First-principles data

When Cs2 F6 Po1 in P-3m1 is calculated with r2SCAN, the net moment is 0.00 μB per atom.

When Ru1 Sc2 Si1 in Fm-3m is calculated with PBEsol, the calculated band gap is 0.00 eV.

When Cu4 Ni1 Zn1 in Cmmm is calculated with r2SCAN, the volume is 11.5 Å³ per atom.

When VCr2C2 in Cmcm is calculated with r2SCAN, the density is 6.24 g/cm³ and the states at Fermi level is 0.55 per eV per atom.

We ran r2SCAN+rVV10 on Br1 Cl1 I6 Rb2 in P1 and found that its lowest optical vibration at Γ is 19 cm⁻¹ and its highest vibration at Γ, with the longitudinal shift is 187 cm⁻¹.

When Ge1 Nb1 Sb1 in P4/nmm is calculated with PBEsol, the density is 8.51 g/cm³ and the states at Fermi level is 0.26 per eV per atom.

When F13 Hf2 Na5 in C2/m is calculated with r2SCAN, the static permittivity is 6.4.

When cadmium hydroxybromide in P6₃mc is calculated with r2SCAN, the density is 5.29 g/cm³ and the cohesive energy is 3.03 eV/atom.

We ran r2SCAN on Pt3TlAs in P4mm and found that its density is 15.18 g/cm³, its energy above competing phases is -34 meV/atom, its cohesive energy is 4.69 eV/atom and its states at Fermi level is 0.18 per eV per atom.

When Al1 H1 Si1 Sr1 in P3m1 is calculated with r2SCAN, the hole mass in the heaviest direction is 0.72 mₑ, the holes' distance to the next band at their edge is 0.19 eV, the electrons' least distance to the next band, among the states near their edge is 1.40 eV, the holes' least distance to the next band, among the states near their edge is 0.13 eV and the mean mass of the heavier carrier is 0.69 mₑ.

We ran r2SCAN on LuNiOsH6 in R3m and found that its lowest optical vibration is 111 cm⁻¹, its highest vibration at Γ, without the longitudinal shift is 2035 cm⁻¹ and its frequency of H in step with its own copies is 1234 cm⁻¹.

We ran r2SCAN, from the Fermi surface on Sc5Zr3In4N4 in P3m1 and found that its mean plasma frequency is 3.72 eV.

When Ga7 Ge1 Ni2 Y2 in I4mm is calculated with r2SCAN, the net moment is 0.00 μB per atom.

We ran r2SCAN on KBaAlF6 in F-43m and found that its net moment is 0.00 μB per atom.

When Ag1 Cl4 Cs5 in R-3m is calculated with r2SCAN, the static permittivity is 5.8.

When Li1 Se4 Sn3 in Pm-3m is calculated with anisotropic Eliashberg theory in PBEsol, the superconducting temperature by anisotropic Eliashberg theory is 4.1 K.

We ran r2SCAN on Hf2 Os1 V3 in R-3m and found that its volume is 16.1 Å³ per atom.

We ran HSE06 on As4 Be1 Mg1 in F222 and found that its net moment is 0.00 μB per atom.

When Li2BaGe in Pmmn is calculated with r2SCAN, the energy of formation is -0.47 eV per atom.

When P1 Si1 Tc1 in Cm is calculated with PBEsol, quasi-harmonic to first order, the mean linear thermal expansion at 300 K by PBEsol is 6.2 10⁻⁶/K, the mean linear thermal expansion from 300 to 1000 K by PBEsol is 7.0 10⁻⁶/K and the mean Grüneisen parameter at 300 K by PBEsol is 1.44.

We ran r2SCAN on LiHg2SbF6 in P1 and found that its energy of formation is -2.12 eV per atom.

We ran r2SCAN+rVV10 on Ge3 I2 Te2 in R-3m and found that its density is 5.72 g/cm³, its energy above competing phases is 40 meV/atom and its cohesive energy is 3.00 eV/atom.

When C15 KBi₂ is calculated with PBEsol, the logarithmic mean energy of the phonons that couple is 6.1 meV, the London penetration depth without defects is 42 nm, the coherence length without defects is 275 nm, the spread of the superconducting gap over the Fermi surface is 44 % and the product of λ and the phonons' mean square energy is 38 meV².

When Zr2TiMoGa2 in Immm is calculated with r2SCAN, the density is 7.16 g/cm³, the energy above competing phases is 15 meV/atom, the cohesive energy is 5.08 eV/atom and the states at Fermi level is 0.72 per eV per atom.